Computed values

crystal; case; functional; remark; result
Ga on Hf's site near the interface of amorphous HfO2 on amorphous InGaZn4O7; 1.0 Å into the amorphous HfO2 from interface 1, at a site bonded to 7 O; TASK; "one site in one model; includes a wider rearrangement of the stack; involves a charge at which the stack's own anions bond to each other; not converged with the cell's size; the same calculation in HSE06 missed its lab check"; effective correlation energy U (negative for negative-U behavior), charge state 0 -1.28 eV
interstitial O defect in the near-interface region of a SiO₂/4H-SiC(11̄00) stack; 0.1 Å from interface 2 in a-SiO₂, bonded to 3 Si for q = +2 and to 2 Si for q = -2; HISS; "one site in one model; its rebonding leaves an atom further out short of a bond; its depth differs with its charge; the same calculation in HSE06 missed its lab check"; effective correlation energy U (negative for negative-U behavior), charge state -1 -0.49 eV
oxygen vacancy near the interface of (0001)-oriented GaN with HfO₂; 1.9 Å inside the a-HfO₂ layer, measured from interface 2 with the N-face (0001̄) of GaN, site bonded to 2 Hf atoms; DFT (r2SCAN); "one site in one model; a nearby site is lower; a lower state of another sort isn't counted; includes a wider rearrangement of the stack; not converged with the cell's size; a lower structure may be missing; the same calculation in HSE06 missed its lab check"; effective correlation energy U (negative for negative-U behavior), charge state +1 0.52 eV
a Mo vacancy near the interface of amorphous HfO2 on monolayer MoS2; 3.0 Å into the monolayer MoS2 from interface 1, at a site bonded to 6 S; HISS; "one site in one model; the carrier is trapped on other atoms nearby; not converged with the cell's size; the same calculation in HSE06 missed its lab check"; effective correlation energy U (negative for negative-U behavior), charge state -2 0.64 eV
V_N near the interfaces of SiO₂ on polar-terminated GaN; 5.9 Å inside GaN from its N-polar (0001̄) interface with SiO₂ (interface 2), bonded to 4 Ga; hybrid DFT (HSE06); "one site in one model; this method missed its lab check"; effective correlation energy U (negative for negative-U behavior), charge state +1 2.50 eV
oxygen vacancy near the a-ZrO₂/a-SiO₂ interface; at a depth of 0.6 Å in amorphous ZrO₂ from interface 2, with 1 Si and 2 Zr nearest neighbors; TASK; "one site in one model; includes a wider rearrangement of the stack; not converged with the cell's size; the same calculation in HSE06 missed its lab check"; effective correlation energy U (negative for negative-U behavior), charge state -1 -0.17 eV
V_Ge near the SiO₂/Si₀.₅Ge₀.₅(001) interface with Si₀.₅Ge₀.₅ coherently strained to Si; 3.3 angstroms inside the Si₀.₅Ge₀.₅ from interface 2, at a site with 2 Ge and 2 Si bonds; DFT (r2SCAN); "one site in one model; a nearby site is lower; a lower state of another sort isn't counted; not converged with the cell's size; the same calculation in HSE06 missed its lab check"; effective correlation energy U (negative for negative-U behavior), charge state 0 0.08 eV
H_i close to the Ge(111)–GeO₂ boundary; 1.2 Å from interface 1 in a-GeO₂, bonded to 1 O for q = +1 and to 1 O for q = -1; DFT (r2SCAN); "one site in one model; the H stays a proton, with its electrons on the stack's own atoms; the same calculation in HSE06 missed its lab check"; effective correlation energy U (negative for negative-U behavior), charge state 0 -0.20 eV
selenium vacancy near the interface of amorphous Al₂O₃ on monolayer WSe₂; 1.5 Å into monolayer WSe₂ from interface 2, site bonded to 3 W; r2SCAN+rVV10; "one site in one model; not converged with the cell's size; the same calculation in HSE06 missed its lab check"; effective correlation energy U (negative for negative-U behavior), charge state -1 0.48 eV
W on Hf's site near the interface of monoclinic HfO2(001) on amorphous SiO2; site bonded to 7 O atoms, 1.1 Å on the monoclinic HfO₂ side of interface 2; HISS; "one site in one model; includes a wider rearrangement of the stack; the same calculation in HSE06 missed its lab check"; "effective correlation energy U (negative for negative-U behavior), charge state -1 0.60 eV; effective correlation energy U (negative for negative-U behavior), charge state -2 0.05 eV"
nitrogen on the oxygen site near the Al₂O₃/GaN(0001) interface; interface 1: amorphous Al₂O₃ on the (0001) Ga-terminated face of GaN, site 0.8 Å into the Al₂O₃, bonded to 2 Al + 1 Ga; TASK; "one site in one model; the same calculation in HSE06 missed its lab check"; effective correlation energy U (negative for negative-U behavior), charge state 0 0.45 eV
interstitial oxygen in amorphous InGaZnO₄; site hosting a peroxide (O₂²⁻) unit at defect charge 0, one O lying 1.95 and 2.16 Å from two Ga atoms, the other 1.99 Å from Zn and 2.03 Å from Ga; HISS; "a learned potential made the glass; not checked against measurements, and a related check on crystals missed; a single hole may be bound too weakly; one site in one model; includes a lasting rearrangement of the glass"; effective Hubbard correlation energy U of the defect -1.84 eV